Computed values

hybrid DFT (HSE06) gives interstitial F in α-quartz SiO2 (P3221) (in its lowest form at each charge) (remark: it may have changed its form; not checked against measurements) a ΔE_form (-2% biaxial strain, (001) plane, q = -1, EF at VBM) of 204 meV.

hybrid DFT (HSE06) predicts that a Si antisite on the Hf site (SiHf) in zircon-type hafnium silicate (minimum-energy configuration at every charge state) (remark: the supercell may bias an open shell's anisotropy; it may have changed its form; a charge isn't stable at this strain; not checked against measurements) has a ΔE_form (-2% biaxial strain, (001) plane, q = -1, EF at VBM) of -133 meV.

hybrid DFT (HSE06) gives a Fe-for-Ti substitution (FeTi) in anatase titanium dioxide (minimum-energy configuration at every charge state) (remark: the supercell may bias an open shell's anisotropy; not checked against measurements) a ΔE_form (-2% biaxial strain, (001) plane, q = -2, EF at VBM) of 370 meV and a strain-induced shift in formation energy for charge state q = -2 with EF at the valence band maximum, uniaxial stress along [100], ε = -1% of 81 meV.

hybrid DFT (HSE06) predicts that a C-for-N substitution (CN) in aluminum nitride (minimum-energy configuration at every charge state) (remark: it may have changed its form; not checked against measurements) has a ΔE_form (-2% biaxial strain, (001) plane, q = +1, EF at VBM) of -32 meV.